Computed values

Q: What does r2SCAN on an unrelaxed geometry taken from a crystal give for gaseous OsOF5 (from the crystal with space group Pna21, 4 formula units per primitive cell)?
A: The energy of the S = 3/2 state relative to the S = 1/2 state is 268 kJ/mol.